m-HfO₂, C_O-Lu_Hf pair, charge +3, on the O site with 3 Hf at 2.04 to 2.14 Å, atom: O with 3 Hf at 2.13 to 2.25 Å and 1 Lu at 2.21 Å, 2.2 Å from the defect; HSE06 ΔSCF on r2SCAN geometries (remark: such values missed their lab check); O 1s core-level shift relative to the same site in the perfect crystal: 0.79 eV; O 1s core-level binding energy shift relative to the average over O sites in the perfect crystal: 1.05 eV
α-cristobalite SiO₂(101) surface with 4.9 single silanol groups/nm², reaction Mg-O-H* + ZnEt2 → Mg-O-ZnEt* + C2H6 (next cycle's ligand exchange; following O-H* + MgCp2 → O-Mg(C5H5)* + CpH and then O-Mg(C5H5)* + H2O → O-Mg(OH)* + CpH; the grafted Mg is bonded to two O and one OH of the surface), 1.63 nm² cell; r2SCAN+rVV10 (remark: other bonds change too; the starting surface has a lower form); d(Zn–O) of the new bond in the product: 1.93 Å
Ru(0001) with hcp-site O at one-quarter-monolayer coverage in a (2×2) arrangement, band of the symmetric C-H stretch of CH3 bonded to C (one mode per cell) at the reacting site after the step Pt(MeCp)Me3 → Pt(MeCp)Me2* + Me*, 1.0 nm² cell; DFT-PBEsol (remark: such values missed their lab check in r2SCAN+rVV10; the product may have lower forms); vibrational frequency in the harmonic approximation: 2946 cm^-1